Relaxed structures from a DFT study of perovskite BaZrO3 with 1 Al for Zr and 1 interstitial H in 8 formula units; lowest arrangement found, stress-free

They can include metastable forms, forms that only their symmetry keeps from distorting, and reference structures, such as a clean host or a free molecule. Many lattices were held, and may come from another functional. Learned potentials proposed many of the starting structures, and made any amorphous part.

A crystal, started in the perovskite structure (1 Al, 8 Ba, 1 H, 24 O and 7 Zr atoms), relaxed in PBEsol with the lattice free:
41
Lattice="8.3253 0.0028 -0.039 0.0028 8.3249 -0.0012 -0.0389 -0.0012 8.2769" pbc="T T T"
O 2.289 6.266 -0.005
O 6.241 0.002 1.943
O 4.173 2.101 1.934
O 0.028 6.256 1.878
Zr 6.259 2.08 2.04
Zr 2.103 6.241 2.048
Zr 6.28 6.242 2.015
O 2.11 0.001 2.107
Zr 2.121 2.079 2.081
O 2.08 4.158 2.061
O 6.284 4.158 2.139
O 0.025 2.062 2.214
O 4.181 6.229 2.226
O 6.076 1.984 4.119
Ba 4.184 4.23 4.081
O 1.921 6.221 4.133
O 6.416 6.334 4.105
Ba 4.183 8.243 4.084
Ba 0.086 0.011 4.167
Ba 0.082 4.149 4.166
O 2.287 2.097 4.267
H 3.639 2.08 5.267
O 4.148 6.243 6.012
O 0.044 2.078 6.124
O 6.217 4.147 6.075
O 2.016 0.063 6.227
O 4.027 2.078 6.201
Zr 6.347 2.079 6.155
Zr 2.071 6.241 6.205
Zr 6.246 6.242 6.178
O 6.211 0.01 6.264
Al 1.913 2.078 6.298
O 2.018 4.093 6.265
O -0.012 6.237 6.383
Ba 4.103 0.035 8.197
O 1.957 2.059 8.225
O 6.248 2.169 8.218
Ba 4.094 4.119 8.192
O 6.035 6.139 8.235
Ba 0.04 0.017 8.265
Ba 0.034 4.145 8.265

A crystal, started in the perovskite structure (AlBa8Zr7HO24), relaxed in r2SCAN+rVV10 with the lattice free:
{"group": "Pm", "cell": {"a": 8.313, "b": 8.341, "c": 8.359, "beta": 90.48}, "sites": [["Al", "1b", 0.2383, 0.5, 0.7668], ["Ba", "2c", 0.0011, 0.2516, 0.9911], ["Ba", "2c", 0.0069, 0.2543, 0.5032], ["Ba", "2c", 0.4966, 0.2515, 0.988], ["Ba", "2c", 0.5041, 0.2405, 0.496], ["H", "1b", 0.3613, 0.5, 0.5574], ["O", "1a", 0.0014, 0, 0.2561], ["O", "1a", 0.2426, 0, 0.9979], ["O", "1a", 0.2588, 0, 0.4986], ["O", "1a", 0.4995, 0, 0.7543], ["O", "1a", 0.5005, 0, 0.2404], ["O", "1a", 0.7415, 0, 0.4971], ["O", "1a", 0.7588, 0, 0.9958], ["O", "1a", 0.9995, 0, 0.7393], ["O", "1b", 0.0035, 0.5, 0.2507], ["O", "1b", 0.0065, 0.5, 0.7554], ["O", "1b", 0.2511, 0.5, 0.5129], ["O", "1b", 0.2543, 0.5, 0.9905], ["O", "1b", 0.4836, 0.5, 0.7308], ["O", "1b", 0.4985, 0.5, 0.2614], ["O", "1b", 0.7395, 0.5, 0.9963], ["O", "1b", 0.7573, 0.5, 0.498], ["O", "2c", 0.245, 0.2591, 0.7534], ["O", "2c", 0.2511, 0.2517, 0.2501], ["O", "2c", 0.7478, 0.2504, 0.7471], ["O", "2c", 0.7501, 0.2505, 0.2469], ["Zr", "1a", 0.2492, 0, 0.748], ["Zr", "1a", 0.2501, 0, 0.2465], ["Zr", "1a", 0.7511, 0, 0.7467], ["Zr", "1a", 0.7526, 0, 0.2449], ["Zr", "1b", 0.2519, 0.5, 0.2332], ["Zr", "1b", 0.7471, 0.5, 0.7447], ["Zr", "1b", 0.75, 0.5, 0.2475]]}

A crystal, started in the perovskite structure (1 Al, 8 Ba, 1 H, 24 O and 7 Zr atoms), relaxed in LDA with the lattice free:
41
Lattice="8.261 0.0059 -0.0399 0.0058 8.2595 -0.0021 -0.0399 -0.0021 8.2086" pbc="T T T"
O 2.297 6.231 -0.006
O 0.031 6.214 1.839
O 6.187 0.004 1.87
O 4.144 2.097 1.917
Zr 6.213 2.066 2.022
O 2.058 4.126 2.033
Zr 2.089 6.194 2.031
Zr 6.233 6.196 1.996
O 2.1 0.002 2.106
Zr 2.105 2.064 2.063
O 0.027 2.038 2.203
O 6.251 4.128 2.174
O 4.153 6.176 2.222
Ba 4.152 4.194 4.047
Ba 0.085 0.015 4.135
O 6.028 1.916 4.081
Ba 0.08 4.116 4.134
O 1.892 6.162 4.098
O 6.389 6.336 4.069
Ba 4.151 8.18 4.054
O 2.282 2.09 4.24
H 3.582 2.067 5.204
O 4.119 6.195 5.944
O 6.172 4.117 5.971
O 0.045 2.06 6.072
O 3.997 2.063 6.138
Zr 6.289 2.065 6.102
Zr 6.198 6.195 6.126
O 2.002 0.067 6.166
Al 1.9 2.061 6.248
O 2.004 4.056 6.225
Zr 2.057 6.192 6.154
O 6.159 0.011 6.263
O -0.009 6.187 6.35
Ba 4.07 0.039 8.129
Ba 4.056 4.081 8.121
Ba 0.037 0.02 8.197
O 1.944 2.032 8.157
O 6.199 2.203 8.15
Ba 0.028 4.112 8.196
O 5.976 6.034 8.166
